{"formula": "N(CH3)2 on the silicon-terminated IrSi(011) surface, Miller index referred to axes b < a < c", "xc": "r2SCAN+rVV10//rev-vdW-DF2", "remark": "the same calculation in rev-vdW-DF2 missed its lab check", "formation energy (against CH4(g), NH3(g) and H2(g)) [eV]": 0.83}